| Formula | Space group | Case | Theory | Result |
|---|---|---|---|---|
| PbAl<sub>2</sub>TiO<sub>6</sub> | #155 | - | DFT-PBE | lattice constant a 5.276 Å; lattice constant c 13.25 Å; density 6.317 g/cm³; mean distance to the nearest neighbour 1.926 Å |
| Ir<sub>2</sub>PtNiAl<sub>4</sub> | #6 | - | PET-OMat-S (machine-learned potential) | bulk modulus 180 GPa |
| ordered Mo<sub>0.5</sub>W<sub>0.5</sub>S<sub>2</sub> | #12 | +0.5% biaxial strain in the (100) plane | MACE-MPA-0+D3(BJ) (machine-learned potential) | energy relative to the unstrained cell 0.941 meV/atom; mean in-plane stress, positive in tension 1.662 GPa |
| L10 NiPd | #123 | P4/mmm order with 67% unlike pairs | DFT (LDA) | density of states within about 0.4 eV of the Fermi level 1.589 states/eV per atom; spin polarisation near the Fermi level -48.39 %; largest spin moment on one atom 0.716 μB |